Within DFT-r2SCAN, SnIn$_{2}$Pd$_{2}$ (Pmmn) is found to have an avg. Bader charge (Pd) of -0.72 e, an avg. Bader charge (In) of 0.52 e and an avg. Bader charge (Sn) of 0.41 e. Within r2SCAN+rVV10, C$_{23}$H$_{14}$N$_{2}$ (P2$_{1}$) is found to have an avg. Bader charge (C) of 0.08 e, an avg. Bader charge (H) of 0.06 e and an avg. Bader charge (N) of -1.34 e.